Simulation summary

We ran DFT-HSE06 on Zr2N2Te [Immm] and found that its computed band gap is 1.11 eV.